Computed values

Within a learned potential, on a structure that it relaxed and DFT didn't, CaSc2O4 (Fd-3m, no. 227) (partner: Al(111)) is found to have a work of adhesion to Al(111) by a learned potential, on a structure that it relaxed and DFT didn't of 1.25 J/m², a wetting ratio with Al(111) by a learned potential, on a structure that it relaxed and DFT didn't of 0.59 and an energy of the interface with Al(111) by a learned potential, on a structure that it relaxed and DFT didn't of 1.36 J/m².